First-principles data

Compound & Space group & Functional & Remark & Result \\
\hline
Na₂InSbIBr₅ & #1 & MACE-MPA-0 (machine-learned potential) & - & V/N 36.5 Å³/atom \\
TiAuIn & #216 & DFT (PBEsol) & doubtful & orientationally averaged electronic relative permittivity εr,∞ 27.01; long-wavelength index of refraction (isotropic average) 5.197 \\